First-principles data

* free-standing (011) slab of polar orthorhombic (Pca21) HfO2 with 12 cation layers, polar axis c, bare: one-shot HSE06 on r²SCAN+rVV10 orbitals and geometries (remark: not checked against measurements; it may have no barrier to the lower form; only metastable; the k-mesh can miss a band edge) bulk-referenced electron affinity (positive polarization face) -0.32 eV, electron affinity of the P− face measured from the bulk EC 2.70 eV
* free-standing (011) slab of polar orthorhombic (Pca21) Hf0.5Zr0.5O2 with 8 cation layers, polar axis c, Hf and Zr in alternate planes, with 1 × (NH2⁻ added on the positive face and H⁺ added on the negative face) per 37 Å² cell: HSE06 on r²SCAN+rVV10 geometries (remark: not checked against measurements; sensitive to the arrangement of H; the k-mesh can miss a band edge) bulk-referenced electron affinity (positive polarization face) 2.19 eV, electron affinity of the P− face measured from the bulk EC 1.09 eV
* isolated slab with 8 metal-atom layers built from bulk P42/nmc ZrO2 in the (100) orientation, indexed on a 3.6 × 3.6 × 5.2 Å cell, with 3 × (O added as a peroxide) on each face per 37 Å² cell: one-shot HSE06 on r²SCAN+rVV10 orbitals and geometries (remark: not checked against measurements; it may have no barrier to the lower form; only metastable; the k-mesh can miss a band edge) average bulk-based EA of the two surfaces 1.79 eV